compound & symmetry & case & theory & remark & smallest-magnitude principal value of the ²⁰⁹Bi hyperfine tensor [MHz] & ²⁰⁹Bi hyperfine coupling, principal component of middle absolute value [MHz] & largest-magnitude principal value of the ²⁰⁹Bi hyperfine tensor [MHz] \\
\hline
diamond cubic Si & Fd-3m & Bi on Si's site next to a vacancy of Si, charge -1, spin 1, about C3v symmetry, nucleus: Bi with 3 Si at 2.71 Å, part of the defect, 3.27 Å from the atom with the most spin & DFT-HSE06 & rough, as it's sensitive to the k-mesh; the isotropic part lacks core polarization & 3.66 & -15.9 & -15.9 \\